{"compound": "short-circuited metal-ferroelectric-metal capacitor with (001)-oriented Pca21 Hf0.5Zr0.5O2 and RuAl(110) electrodes", "system": "8 cation planes thick, ordered alloy, CsCl-type RuAl strained to fit the film, abrupt single-domain model, polarization counted from cubic fluorite, with 1/2 F added for each outermost cation at its top interface, polarized away from the top interface, at the interface that the polarization points away from", "method": "r²SCAN+rVV10", "remark": "not checked against measurements", "greatest height of the film's O beyond its outermost cations [Å]": 1.77}
{"compound": "Hf-O bond scission in Hf(OSiH3)2(OH)-OSiH3 (Hf silicate cluster model) by aqueous HF in the presence of H3O⁺", "system": "3 further explicit waters, etchant at 1 mol/L, its parts already together, a path on which the metal first binds the new group", "method": "ωB97M-V/SMD//B3LYP-D4", "remark": "this method missed its lab check; includes the metal's uptake of water; the metal may hold too few waters; forms with a further bridge, which can be much lower, were left out", "electronic energy of the reactant complex relative to the separated reactants [kJ/mol]": -153.1, "electronic energy of the first transition state relative to the separated reactants (Hf-F forms and H transfer) [kJ/mol]": -126.3, "electronic energy of the first intermediate relative to the separated reactants (with the bond whole and a new group other than water on the metal) [kJ/mol]": -176.6, "electronic energy of the second transition state relative to the separated reactants (H transfer) [kJ/mol]": -173.3, "electronic energy of the second intermediate relative to the separated reactants (with the bond whole and a new group other than water on the metal) [kJ/mol]": -185.8, "electronic energy of the third transition state relative to the separated reactants (Hf-O breaks) [kJ/mol]": -167.4}
{"compound": "amorphous As2Se3", "system": "reaction Se-Se + HF → Se-F + H-Se of one molecule with one Se-Se bond, at one 2.35 Å bond picked for a low transition state, for a low product and as typical, with the attacked Se bonded to 1 Se and 1 As, and the leaving Se to 1 Se and 1 As at an angle of 101° to the bond, with the molecule beside it, before it reacts", "method": "r²SCAN+rVV10", "remark": "a learned potential made the glass", "distance from the attacked Se to the leaving Se [Å]": 2.39, "distance from the attacked Se to the molecule's F [Å]": 3.99, "distance from the molecule's F to the transferred H [Å]": 0.95, "distance from the leaving Se to the transferred H [Å]": 2.23}
{"compound": "HfO2", "space_group": "Pca21", "system": "Zr on Hf's site next to a vacancy of O, charge +1, spin 1/2, on the O site with 3 Hf at a mean 2.10 Å, about C1 symmetry, nucleus: Zr with 6 O at 2.11 to 2.21 Å, part of the defect and with the most spin", "method": "DD-PBE0 on HSE06 geometries", "remark": "the isotropic part is numerically unsure by about 3 MHz; the electron may be partly the host's own; the isotropic part lacks core polarization", "isotropic ⁹¹Zr hyperfine coupling a [MHz]": -124}
{"compound": "amorphous In-Ga-Zn oxide (In:Ga:Zn = 1:1:4)", "system": "O atom (of those within 4 Å) whose 1s level changes most at an O vacancy (charge +2)", "method": "HSE06 ΔSCF on r²SCAN geometries", "remark": "not checked against measurements; a learned potential made the glass; some sites include a lasting rearrangement of the glass", "scatter (1σ) of the core-level O 1s binding-energy shift (over 24 sites) [eV]": 0.47}
{"compound": "wurtzite AlN", "space_group": "P63mc", "system": "Zn on Al's site, charge 0, spin 1/2, about C3v symmetry, nucleus: Zn with 4 N at 1.97 to 2.23 Å, part of the defect, 2.23 Å from the atom with the most spin", "method": "DD-PBE0 on HSE06 geometries", "quadrupole coupling eQVzz/h of ⁶⁷Zn [MHz]": 55.1, "net spin on the atom (in its Voronoi cell) [electrons]": 0.047}
{"compound": "monoclinic ZrO2", "space_group": "P21/c", "system": "Ba substitutional on Zr (Ba_Zr), net spin 1 μB at charge +1 and 0 μB at charge 0", "method": "HISS", "remark": "the same atoms are lower as another defect; the host also self-traps holes; such barriers missed their lab check, and real ones can be far lower", "classical capture barrier from the configuration-coordinate curves (hole capture at charge 0) [eV]": 0.01, "Marcus capture barrier (hole capture at charge 0) [eV]": 0.01}
{"compound": "the reaction AlCl2* + CuCl* → AlCl3* + Cu* on Al/Cu-terminated η2-CuAl(001) (axes b < c < a)", "method": "harmonic transition-state theory on optB88-vdW//rev-vdW-DF2", "remark": "the same calculation in rev-vdW-DF2 missed its lab check on barriers; the saddle is only one stage's, and another may be higher; DFT didn't follow the whole path", "log10 of the forward rate constant in s⁻¹ (200 °C, per site at unit coverages)": 10.6, "log10 of the forward rate constant in s⁻¹ (300 °C, per site at unit coverages)": 11.0, "log10 of the forward rate constant in s⁻¹ (400 °C, per site at unit coverages)": 11.2, "log10 of the backward rate constant in s⁻¹ (300 °C, per site at unit coverages)": 11.0}
{"compound": "wurtzite GaN", "space_group": "P63mc", "system": "vacancy of Ga next to interstitial F, net spin 2 μB at charge 0 and 1 μB at charge -1", "method": "HISS", "remark": "the same atoms are lower as another defect; the spin is unsure; such values missed their lab check", "vertical emission energy if radiative (electron capture at charge 0) [eV]": 1.27, "vertical photoionization energy (electron release from charge -1) [eV]": 2.75, "vertical emission energy if radiative (hole capture at charge -1) [eV]": 1.30, "vertical photoionization energy (hole release from charge 0) [eV]": 2.79}
{"compound": "gaseous InH3(OMe2)", "system": "name: (dimethyl ether)trihydridoindium", "method": "binary-encounter-Bethe (BEB) theory on G0W0 levels//ωB97X-D3(BJ)", "remark": "not checked against measurements", "electron energy at the peak of the ionization cross section [eV]": 76}
{"compound": "clean a-Al2O3 slab", "system": "Cl atom (bonded to Al, and to Al of the surface; Cl-Al 2.28 Å, Cl-surface Al 2.29 Å) of intact adsorbed AlCl3, coverage 0.90 per nm²", "method": "r²SCAN+rVV10", "remark": "one small patch, and a learned potential made the glass; partly dissociated, with a bond stretched by over 18%; a bond of the surface opens", "height above the adsorbate-free surface's top heavy atom [Å]": 1.8}
{"compound": "amorphous InGaZnO_x (In/Ga/Zn molar ratio 1/3/2)", "system": "Ga atom (bonded to 4 O; 3.77 Å from the defect) at an O vacancy (charge 0; the missing O was bonded to 1 Ga and 3 Zn; nearest metals Zn at 1.2 Å, Ga at 1.4 Å, Zn at 3.0 Å, Zn at 3.2 Å and Ga at 3.2 Å)", "method": "r2SCAN", "remark": "not checked against measurements; a learned potential made the glass; includes a lasting rearrangement of the glass; with the core hole its sign may differ", "initial-state Ga 1s binding-energy shift (relative to its element's mean in the defect-free film) [eV]": -0.08, "initial-state Ga 1s binding-energy shift (relative to the same atom without the defect) [eV]": -0.05}
{"compound": "reaction CH3* → CH2* + H* on Si-terminated NiSi2(111) precovered with 3.5 CH3 per nm²", "system": "1.15 nm² cell", "method": "optB88-vdW//rev-vdW-DF2", "remark": "the same calculation in rev-vdW-DF2 missed its lab check on clean surfaces' barriers", "activation barrier from the adsorbed reactant [eV]": 1.74, "reverse activation barrier from the separately adsorbed products [eV]": 0.86, "energy of the transition state less that on the clean surface, both relative to the gas [eV]": -0.03}
{"compound": "4H-SiC", "system": "Sc-F pair (Sc_Si–F_i), 4H polytype, charge -1, spin 1/2, on the quasi-cubic site of Si, about C1 symmetry, nucleus: Si with 1 F at 1.88 Å and 4 C at 1.89 to 1.97 Å, 1.92 Å from the atom with the most spin", "method": "r²SCAN on HSE06 geometries", "remark": "this charge is never the stable one; the isotropic part lacks core polarization", "isotropic ²⁹Si hyperfine coupling a [MHz]": 26.3, "axial ²⁹Si hyperfine coupling b (A∥ = a + 2b) [MHz]": -0.76}
{"compound": "otherwise clean InN(10-10) surface", "system": "reaction SiH4(g) + NH2* → NH(SiH3)* + H2(g) (exchange with a surface group; the molecule's Si atom gives one of its own H atoms to the leaving group, and takes the surface's) at a surface In atom, a neighbouring N bears H, 1.61 nm² cell", "method": "r²SCAN+rVV10", "remark": "the surface rearranged as it relaxed", "zero-point correction to the reaction energy (from the separated reactants to the separated products) [eV]": -0.18}
{"compound": "gas-phase dissociative ionization e⁻ + Mo(NtBu)2(NMe2) → Mo(NtBu)2 + NMe2⁺ (rearranged) + 2 e⁻", "method": "B2GP-PLYP-D3(BJ)//ωB97X-D3(BJ)", "remark": "not checked against measurements; a ground state's spin is unsure", "thermochemical threshold energy at 0 K [eV]": 9.57}